r²SCAN+rVV10 on rev-vdW-DF2 geometries predicts that an ordered monolayer of the sulfonic acid C6H6O3S (R-SO3H → RSO3* + H*, R = phenyl, H* on a surface anion) on clean rutile GeO2 (110) surface (coverage 3.74 molecules nm⁻², 2 per surface cell) (remark: not checked against measurements; sensitive to the slab's thickness) has an energy change per molecule on reaction of the gas with the uncoated surface (negative if energy is released) of -2.68 eV.